With r2SCAN molecular dynamics, we obtain for the recoil ejection of H from the surface of hydrogen-terminated silicon (100)-(2×1) with singly capped dimer atoms, modified by adding 0.8 × 10¹⁴ cm⁻² of HF (kick along the outward normal to the H atom, which has 1 H-Si bond to the surface and lies 0.01 Å below the highest atom, 1.18 nm² cell at 0 K) (remark: not checked against measurements) an estimated outward translational energy of the desorbed H atom after a recoil of 3.705 eV of 0.09 eV and an estimated outward translational energy of the desorbed H atom after a recoil of 5.208 eV of 1.64 eV.